| Crystal | Space group | Case | Theory | Remark | Result |
|---|---|---|---|---|---|
| Cs3 F6 Y1 | No. 2 | point defect Se_F (site 1 of 3), on 1 of 18 sublattice sites | PBEsol | - | net μ_spin per cell 1 μ_B; largest atomic spin magnetic moment 0.699 μ_B |
| monoclinic YNbO₄ | - | point defect Na_Nb, on 1 of 4 sublattice sites | PBEsol | - | energy of substitution 12.38 eV |
| ordered GaP₀.₅Sb₀.₅ | No. 8 | (010) surface, d_slab = 6.1 Å | HSE06 | - | calculated lowest direct band-gap energy E_dir 0.996 eV |
| ordered Sn₀.₀₆₂₅Ge₀.₇₅Si₀.₁₈₇₅ | No. 156 | point defect V_Ge× (site 5 of 12), 64-atom simulation cell, with respect to the elemental phases | LDA | doubtful: it includes the strain energy of another functional's geometry | energy of formation 2.64 eV |
| Cd1 N2 Si1 | No. 33 | (010) surface, d_slab = 13.3 Å | HSE06 | - | average nearest-neighbor distance ⟨d_NN⟩ 1.841 Å; separation of the film's two opposite outermost atomic planes 12.35 Å; smallest interatomic separation 1.648 Å |
| Al1 Cr1 Hf1 Ru1 | No. 216 | (110) surface, d_slab = 11.0 Å | HSE06 | - | largest atomic spin magnetic moment 3.605 μ_B |
| Au1 C2 In1 Ti4 | No. 187 | (112̄0) surface, d_slab = 7.7 Å | HSE03 | - | calculated band gap E_g 0.00 eV |
| Ag1 Bi1 Mg1 | No. 129 | point defect S_Bi, on 1 of 8 sublattice sites | r2SCAN | - | cell parameter a 4.344 Å; lattice parameter c 7.287 Å; average distance from the impurity site to the 9 nearest atoms 3.102 Å; volume change per atom -2.610 % |